DFT results

r²SCAN run on a-Si₁₉Ti₁₁W₇₀ (remark: a learned potential made the glass; some cells are partly ordered; this method failed its lab check) finished: κ_tot at 100 K = 1.79 W/mK, κ_tot at 150 K = 2.53 W/mK, κ_tot at 200 K = 3.25 W/mK, κ_tot at 250 K = 3.97 W/mK, κ_tot at 400 K = 6.13 W/mK, κ_tot at 500 K = 7.60 W/mK
r²SCAN run on a-Ni₀.₇W₀.₃ (remark: a learned potential made the glass; some cells are partly ordered; this method failed its lab check) finished: κ_tot at 100 K = 2.25 W/mK, κ_tot at 150 K = 3.24 W/mK, κ_tot at 200 K = 4.17 W/mK, κ_tot at 250 K = 5.08 W/mK, κ_tot at 400 K = 7.80 W/mK, κ_tot at 500 K = 9.62 W/mK